Within PBE0-D3(BJ)/SMD//B3LYP-D4 with 12 explicit outer waters, the formation of [Ru(HCO3)(OH)(H2O)4]⁺ and H2O from [Ru(H2O)6]³⁺ and CO3²⁻ in aqueous solution (ligand, in any protonation state: carbonate) (remark: the same calculation in ωB97M-V/SMD missed its lab check; the method's mean absolute error on like measurements is 2.2 log units) is found to have a log10 of the binding constant at 25 °C of 14.3.
Within r²SCAN-D4/SMD//B3LYP-D4 with no outer waters, the complexation equilibrium [Sn(NH3)4]²⁺ + NH3 ⇄ [Sn(NH3)5]²⁺ in water (remark: the same calculation in ωB97M-V/SMD missed its lab check; the method's mean absolute error on like measurements is 8.8 log units) is found to have a log10 of the binding constant at 25 °C of -1.9.
the formation of [Cd(C2H3N3)(H2O)5]²⁺ from [Cd(H2O)7]²⁺ and C2H3N3 with release of 2 H2O in aqueous solution (ligand, in any protonation state: 1,2,4-triazole) was studied in r²SCAN-D4/SMD//B3LYP-D4 with no outer waters (remark: the same calculation in ωB97M-V/SMD missed its lab check; the method's mean absolute error on like measurements is 8.8 log units), where its log10 of the binding constant at 25 °C equals 1.0.
Within r²SCAN-D4/SMD//B3LYP-D4 with 12 explicit outer waters, the aqueous equilibrium [ZrF4(H2O)4] + F⁻ ⇌ [ZrF5(H2O)]⁻ + 3 H2O (remark: the same calculation in ωB97M-V/SMD missed its lab check; the method's mean absolute error on like measurements is 1.9 log units) is found to have a log10 of the binding constant at 25 °C of 3.2.
the aqueous equilibrium [Ag(CN)2]⁻ + CN⁻ ⇌ [Ag(CN)3]²⁻ (ligand, in any protonation state: cyanide) was studied in ωB97M-V/C-PCM//B3LYP-D4 with no outer waters (remark: the same calculation in ωB97M-V/SMD missed its lab check), where its log10 of the binding constant at 25 °C equals 0.7.
Within ωB97M-V/C-PCM//B3LYP-D4 with no outer waters, the aqueous equilibrium [Fe(H2O)6]³⁺ + C6H5O7³⁻ ⇌ [Fe(C6H5O7)(H2O)3] + 3 H2O (ligand, in any protonation state: citrate) (remark: the same calculation in ωB97M-V/SMD missed its lab check) is found to have a log10 of the binding constant at 25 °C of 59.2.
Within PBE0-D3(BJ)/SMD//B3LYP-D4 with 12 explicit outer waters, the formation of [Ru(C8H5O4)(OH)(H2O)4]⁺ and H2O from [Ru(H2O)6]³⁺ and C8H4O4²⁻ in aqueous solution (ligand, in any protonation state: phthalate) (remark: the same calculation in ωB97M-V/SMD missed its lab check; the method's mean absolute error on like measurements is 2.2 log units) is found to have a log10 of the binding constant at 25 °C of 8.6.
the aqueous equilibrium [Fe(H2O)6]³⁺ + C3H6NO3⁻ ⇌ [Fe(C3H6NO3)(H2O)4]²⁺ + 2 H2O (ligand, in any protonation state: L-serinate) was studied in ωB97M-V/SMD//B3LYP-D4 with no outer waters (remark: this method missed its lab check; the method's mean absolute error on like measurements is 8.1 log units), where its log10 of the binding constant at 25 °C equals 25.0 and its standard Gibbs energy of reaction at 25 °C equals -142.8 kJ/mol.
the aqueous equilibrium [Co(H2O)6]²⁺ + C2H3N4⁻ ⇌ [Co(C2H3N4)(H2O)5]⁺ + H2O (ligand, in any protonation state: 3-amino-1,2,4-triazole) was studied in ωB97M-V/C-PCM//B3LYP-D4 with no outer waters (remark: the same calculation in ωB97M-V/SMD missed its lab check), where its log10 of the binding constant at 25 °C equals 13.5.
Within r²SCAN-D4/SMD//B3LYP-D4 with 12 explicit outer waters, the aqueous-phase ligand exchange [Mg(H2O)6]²⁺ + H2PO4⁻ → [Mg(H2PO4)(H2O)5]⁺ + H2O (ligand, in any protonation state: phosphate) (remark: the same calculation in ωB97M-V/SMD missed its lab check; the method's mean absolute error on like measurements is 1.9 log units) is found to have a log10 of the binding constant at 25 °C of 0.9.
the formation of [Cu(C3H4N2)(OH)(H2O)3]⁺ from [Cu(H2O)6]²⁺ and C3H3N2⁻ with release of 2 H2O in aqueous solution (ligand, in any protonation state: imidazole) was studied in ωB97M-V/SMD//B3LYP-D4 with 12 explicit outer waters (remark: this method missed its lab check; the method's mean absolute error on like measurements is 1.8 log units), where its log10 of the binding constant at 25 °C equals 14.9 and its standard Gibbs energy of reaction at 25 °C equals -85.3 kJ/mol.
Within LC-ωPBE-D3(BJ)/SMD//B3LYP-D4 with no outer waters, ligand substitution in water ([Ag(H2O)5]⁺ + SO4²⁻ ⇄ [Ag(SO4)(H2O)3]⁻ + 2 H2O) (ligand, in any protonation state: sulfate) (remark: the same calculation in ωB97M-V/SMD missed its lab check; the method's mean absolute error on like measurements is 8.8 log units; a structure keeps a stray imaginary mode) is found to have a log10 of the binding constant at 25 °C of 6.8.